C8H8N2S in P-1, no. 2
functional: r²SCAN+rVV10 shifted to the HSE06 gap
n(0): 1.92
ion-clamped dielectric constant: 3.68
index of refraction at 589 nm: 2.03
Δn (long-wavelength limit): 0.666
optical anisotropy Δn (589 nm): 0.831
Abbe value: 8.3

barium uranium oxide Ba3U2O7 in C2, no. 5
functional: r²SCAN+U
magnitude of the U spin magnetic moment with spin-orbit coupling: 1.54 Bohr magnetons
net spin moment with SOC: 3.79 μB per formula unit